crystal  symmetry  case  method  remark  electron affinity [eV]
LuLi2Cl5  I4/m  (100) slab, 4.0 Å thin film  RPBE  -  4.47
BiSbTe3  Cm  nanosheet, layer count 2  HSE06@PBE  -  4.15
AlYScN3  P3m1  (11-20) slab, 9.5 Å thin film  r2SCAN meta-GGA  -  1.90
WTiO5  Pmn21  (100) slab, 9.5 Å thin film  DFT-LDA  -  5.87
monoclinic In2Ge2O7  -  (110) slab, 15.9 Å thin film  DFT-LDA  -  6.33
lonsdaleite (C)  P63/mmc  (10-10) slab, 4.4 Å slab, dangling bonds saturated with H  DFT (PBE)  -  1.07
Ga2TeSe  R3m  nanosheet, layer number N = 1  PBE+D3(BJ)  doubtful  4.17
ScKO2  R-3m  (11-20) slab, 9.6 Å thin film  r2SCAN meta-GGA  -  0.74
BP  -  (110) film, about 8 Å thick, with As for the outermost P  DFT-LDA  -  5.10
BiSb3Te6  Cm  nanosheet, layer number N = 1  PBE+D3(BJ)  -  4.20
rocksalt MgS  -  (001) slab, 7.8 Å thin film  WC  -  2.76
Na2HCl  -  (11-20) film, about 7 Å thick ({110} on the underlying cubic axes), with I for the outermost Cl  DFT-LDA  -  2.31